Simulation summary

crystal & case & functional & remark & result \\
\hline
dissociation of an isolated GaOI molecule into GaO and I⁻ upon capture of a free electron & - & ωB97M-V//ωB97X-D3(BJ) & not checked against measurements & thermochemical onset at 0 K -0.55 eV \\
bare cubic TaN(100), distorted & surface Ta atom (bonded to 5 N, and to N of the adsorbate; 0.5 Å below the adsorbate-free surface's top heavy atom) beside intact adsorbed pyridine, coverage 0.65 per nm² & PBEsol ΔSCF on r2SCAN+rVV10 geometries & its lab check passed, but had no case like this; the thin slab distorts; the surface is metastable, as it has a lower form; the slab is probably too thin, so it may be 0.4 eV off & Ta 4f7/2 CLS relative to the substrate component -0.07 eV \\
scission of surface-bound Mo(CH$_{2}$CHCH$_{2}$)(CO) into surface-bound Mo(CH$_{2}$CHCH$_{2}$) and CO on Mo(321) & - & optB88-vdW//rev-vdW-DF2 & the same calculation in rev-vdW-DF2 missed its lab check; the saddle has no imaginary mode on a rigid slab & E$_{TS}$ − E$_{IS}$, with the adsorbed reactant as initial state 0.80 eV \\
a single Ru adatom on Co(0001) with Pd in a quarter of its top layer & - & RPBE & the added element's arrangement is assumed & adatom–Co bond length (shortest) at the most stable site 2.38 angstrom; adatom height at the lowest-energy site, relative to the outermost atom of the clean surface 1.49 angstrom; Bader charge at the preferred adsorption site -0.08 e; Hirshfeld spin moment (absolute value) of the adsorbed atom at its global-minimum adsorption site 1.97 Bohr magnetons \\